Simulation summary

Germanium replacing silicon at the carbon-core 30° Shockley partial basal dislocation in SiC in P6$_3$mc (4H polytype, Burgers vector 1/3⟨1-100⟩, line along ⟨11-20⟩, glide plane (0001), core structure: glide set, with its core atoms paired along the line, one defect per 12.3 Å of line) was studied in HSE06 on r²SCAN geometries (remark: the same calculation in r2SCAN missed its lab check in Si), where its defect–dislocation binding energy for q = 0, positive for attraction equals 0.26 eV.